DFT results

| formula | symmetry | case | method | average distance between the defect B atom and 4 neighboring N atoms [Å] |
|---|---|---|---|---|
| wurtzite AlN | P63mc | B on Al's site, charge 0, C3v symmetry | RPBE at r²SCAN's lattice | 1.669 |